DFT results

formula, space group, system, functional, remark, result
TiVO4, Imm2, "(010) surface, 5.6 Å film", HSE06, -, ionization energy 6.18 eV
RbScS2, R-3m, "(11-20) facet, 7.6 Å thin film", HISS, -, ionization energy 5.39 eV
IrAl3, Cmcm, -, r²SCAN+rVV10, doubtful: it includes the strain energy of another functional's geometry, formation energy -0.68 eV/atom
YCu4In, F-43m, -, PBEsol, -, calculated energy gap between occupied and unoccupied states 0.000 eV